[r²SCAN+rVV10] α-cristobalite SiO2(101) surface with 4.9 single silanol groups per nm², band of the Si-O stretch of OH bonded to Si (2 modes per cell) at the reacting site before the step O-Ru(EtCp)* + N2H4 → O-Ru(NHNH2)* + EtCpH (earlier: Ru(EtCp)(dmpd) binds at O-H and loses dmpd as Hdmpd; dmpd = 2,4-dimethylpentadienyl), slab model with a cell area of 1.6 nm² (remark: such values missed their lab check in r2SCAN+rVV10): lowest harmonic normal-mode frequency within the band = 909 1/cm, harmonic wave number of the uppermost mode in the band = 927 1/cm